Simulation summary

1. SbCl2⁻ formation by electron attachment to gas-phase SbCl2I with loss of a neutral iodine atom: CCSD(T)//ωB97X-D3(BJ) (remark: not checked against measurements; a ground state's spin is unsure) thermochemical threshold energy at 0 K 0.21 eV
2. the gas-phase ion-pair formation e⁻ + BH2(OMe) → BH(OMe)⁺ + H⁻ + e⁻: r2SCAN-D4//ωB97X-D3(BJ) (remark: not checked against measurements) thermochemical threshold energy at 0 K 10.08 eV
3. gas-phase dissociative electron attachment e⁻ + Ta(NtBu)H → Ta(NtBu)⁻ + H: CCSD(T)//ωB97X-D3(BJ) (remark: not checked against measurements; a ground state's spin is unsure; lacks the spin-orbit correction; spin-contaminated) thermochemical threshold energy at 0 K 1.95 eV
4. the gas-phase dissociative electron attachment e⁻ + GeEtCl3 → GeCl3 + C2H5⁻: ωB97M-V//ωB97X-D3(BJ) (remark: not checked against measurements) thermochemical threshold energy at 0 K 3.48 eV